Simulation summary

In-Ga-Zn oxide (amorphous, 2:3:1 metal atomic ratio), O atom (bonded to 2 In and 2 Ga; 2.65 Å from the defect) at an O vacancy holding one H (charge +1; as H on metal; the missing O was bonded to 2 In and 2 Ga; nearest metals Ga at 1.9 Å, Ga at 2.4 Å, In at 2.4 Å, In at 2.8 Å and In at 3.4 Å)
functional: DFT-r2SCAN
remark: not checked against measurements; a learned potential made the glass; without the cell's charged background, about 0.2 eV higher per unit of positive charge; with the core hole its sign may differ
O 1s binding energy shift in the initial-state approximation, relative to the O mean in the pristine film: 0.18 eV
initial-state ΔBE(O 1s) vs. the same atom without the defect: -0.13 eV